First-principles data

compound	system	theory	remark	result
bare Ru(0001) slab	reaction Ru(EtCp)2 → C14H17Ru* + H* (by C-H scission; Ru(EtCp)2 = bis(ethylcyclopentadienyl)ruthenium) at a full inhibitor layer of (diethylamino)trimethylsilane (bound by SiMe3(NEt2) → SiC7H18N* + ½ H2; 1.9 per nm²), 1.57 nm² cell, gas at 10 Pa	transition-state theory on optB88-vdW//r2SCAN+rVV10	not checked against measurements; the inhibitors move aside, over an unknown barrier; with estimated vibrations	E_a(from adsorbed state, 250 °C) in the Arrhenius rate law 0.96 eV; decadic logarithm of the rate coefficient in s⁻¹ for reaction out of the adsorbed state at 250 °C 3.6; log10 of the back-reaction rate constant in s⁻¹ at 250 °C 6.9; log10 of the reactive uptake coefficient at 250 °C -8.0
a-Si3N4 surface bearing 4.3 NH2 groups and 4.3 NH groups per nm²	reaction [C9H21NO3Si]H* + Hf(NMe2)4 → [C9H21NO3Si]Hf(NMe2)3* + HNMe2 (Hf(NMe2)4 = tetrakis(dimethylamido)hafnium) at a full inhibitor layer of (3-aminopropyl)triethoxysilane (bound by APTES → SiC9H22NO3* + H*; 1.7 per nm²), 1.16 nm² cell, gas at 10 Pa	transition-state theory on r2SCAN+rVV10	not checked against measurements; an unconfirmed saddle; its edge-sharing tetrahedra may be unusually reactive; one patch of a glass that a learned potential made; the reference layer relaxed to a lower form; the slab has a lower form; with estimated vibrations	E_a(from adsorbed state, 250 °C) in the Arrhenius rate law 0.72 eV; log10 of the frequency factor for reaction of the adsorbed molecule in s⁻¹ at 250 °C 13.1; decadic logarithm of the rate coefficient in s⁻¹ for reaction out of the adsorbed state at 250 °C 6.1; log10 of the back-reaction rate constant in s⁻¹ at 250 °C 8.9; log10 of the reactive uptake coefficient at 250 °C -10.0
amorphous HfO2 with 6.7 OH per 100 Å² of surface	reaction O-H* + MoO2Cl2 → O-MoO2Cl* + HCl at a full inhibitor layer of bis(dimethylamino)dimethylsilane (bound by SiMe2(NMe2)2 + H* → SiC4H12N* + C2H7N; 1.7 per nm²), 1.19 nm² cell, gas at 10 Pa	transition-state theory on r2SCAN+rVV10	not checked against measurements; a structure isn't fully relaxed; from a constrained structure, not a true saddle; one patch of a glass that a learned potential made; with estimated vibrations	E_a(from adsorbed state, 400 °C) in the Arrhenius rate law 0.82 eV; log10 of the frequency factor for reaction of the adsorbed molecule in s⁻¹ at 400 °C 13.2; decadic logarithm of the rate coefficient in s⁻¹ for reaction out of the adsorbed state at 400 °C 7.1; log10 of the back-reaction rate constant in s⁻¹ at 400 °C 12.5; log10 of the reactive uptake coefficient at 400 °C 0.0
bare W(110) slab	reaction HfCl4 → HfCl3* + Cl* at a full inhibitor layer of 1-octanethiol (bound by OctSH → C8H17S* + ½ H2; 6.1 per nm²), less one molecule per cell,, 1.48 nm² cell, gas at 10 Pa	transition-state theory on optB88-vdW//r2SCAN+rVV10	not checked against measurements; from a constrained structure, not a true saddle; the inhibitors move aside, over an unknown barrier; the top may be a constrained point on the way into the layer; with estimated vibrations	E_a(from adsorbed state, 250 °C) in the Arrhenius rate law 1.10 eV; decadic logarithm of the rate coefficient in s⁻¹ for reaction out of the adsorbed state at 250 °C 1.5; log10 of the back-reaction rate constant in s⁻¹ at 250 °C 5.6; log10 of the site-normalised forward rate (s⁻¹) at 250 °C, reverse step neglected -7.9
pristine (100) surface of TiN	reaction Mo(CO)6 → Mo(CO)5* + CO* at a full inhibitor layer of trichloro(propyl)silane (bound by Si(nPr)Cl3 → SiC3H7Cl2* + Cl*; 1.7 per nm²), less one molecule per cell,, 1.78 nm² cell, gas at 10 Pa	transition-state theory on rev-vdW-DF2//r2SCAN+rVV10	not checked against measurements; its electronic state is in doubt; with estimated vibrations	E_a(from adsorbed state, 250 °C) in the Arrhenius rate law 0.94 eV; decadic logarithm of the rate coefficient in s⁻¹ for reaction out of the adsorbed state at 250 °C 4.1; log10 of the back-reaction rate constant in s⁻¹ at 250 °C 11.5; log10 of the site-normalised forward rate (s⁻¹) at 250 °C, reverse step neglected -1.0
amorphous SiO2 with 4.1 OH per nm², carrying the product of O-H* + Ru(cymene)(chd) → O-Ru(cymene)(chd·H)*	reaction Ru(cymene)(chd·H)* + H2 → Ru(chd·H)(H2)* + cymene (with further changes of bonds), 1.45 nm² cell, gas at 10 Pa	transition-state theory on ωB97M-V//r2SCAN+rVV10	not checked against measurements; a lower path may exist; one patch of a glass that a learned potential made; the precursor's own reaction is doubtful; the saddle covers only part of the step; the slab has a lower form; with estimated vibrations	E_a(from adsorbed state, 250 °C) in the Arrhenius rate law 1.49 eV; decadic logarithm of the rate coefficient in s⁻¹ for reaction out of the adsorbed state at 250 °C -2.7; log10 of the reactive uptake coefficient at 250 °C -14.0
hydroxylated hexagonal La2O3(0001), with 10.0 OH per nm²	reaction O-H* + Hf(NMe2)4 → O-Hf(NMe2)3* + HNMe2 (Hf(NMe2)4 = tetrakis(dimethylamido)hafnium), 1.20 nm² cell, gas at 10 Pa	transition-state theory on HSE06-D3(BJ)//r2SCAN+rVV10	r2SCAN+rVV10 missed its lab check on sticking probabilities; a lower path may exist; includes a rearrangement of the surface; other bonds change too; the slab has a lower form; the surface has many forms, and lower ones may exist	E_a(from adsorbed state, 250 °C) in the Arrhenius rate law 0.22 eV; decadic logarithm of the rate coefficient in s⁻¹ for reaction out of the adsorbed state at 250 °C 10.8
AlN(0001), with NH2 on three in four of the top Al atoms and NH3 on the rest, carrying the product of Mo(cht)(CO)3 → Mo(cht)(CO)2* + CO	reaction Mo(cht)(CO)2* + H2 → Mo(cht)(CO)2(H2) (which leaves the surface), 1.00 nm² cell, gas at 10 Pa	transition-state theory on ωB97M-V//r2SCAN+rVV10	not checked against measurements; a higher saddle may lie on the way; an unconfirmed saddle; the polar slab has an unscreened field	E_a(from adsorbed state, 250 °C) in the Arrhenius rate law 0.69 eV; decadic logarithm of the rate coefficient in s⁻¹ for reaction out of the adsorbed state at 250 °C 4.9; log10 of the reactive uptake coefficient at 250 °C -7.4